Na2CaP2S6·8H2O(11-1) surface [C2/c], outermost layer S, subsurface NaPS | r2SCAN+rVV10 | surface energy: 0.6 J/m2
LaAgOTe [P4/nmm], Sm on La's site, in the growth that favours it most | r2SCAN with HSE06 band edges (remark: further charges may be stable) | formation energy (EF = Eg/2): 0.15 eV
TmMoO4F [C2/m], sulfur on the fluorine site (S_F), at the chemical potential limit most favorable to the defect | r2SCAN with HSE06 band edges (remark: further charges may be stable) | formation energy (EF = Eg/2): 1.47 eV
2H-WS2 [P63/mmc], V on W's site | HSE | (0/−) level relative to the valence band maximum: 0.23 eV | (0/−) level's depth below the conduction band minimum: 1.35 eV